{"formula": "Au at a Σ = 5 (001) twist boundary in bcc Mo", "case": "Mo-site substitution at the loosest site, GB area per solute 0.99 nm²", "xc": "DFT (r2SCAN)", "remark": "this method missed its lab check", "E_seg vs. substitutional solute in bulk Mo (E_seg < 0: segregation favored) [eV]": -1.17}
{"formula": "Zn at the Mo(110)/TiN(111) coincidence interface with N-terminated TiN", "case": "interfacial solute density of one atom per 0.98 nm², 14:13 surface cells in coincidence at 0.8°, TiN side strained by 0.2% and -2.7%", "xc": "RPBE", "remark": "not checked against measurements; an idealized interface, with no sites tried inside the TiN", "ΔE_seg for the most stable segregation site, bulk Mo substitutional reference (negative = attractive) [eV]": -0.25}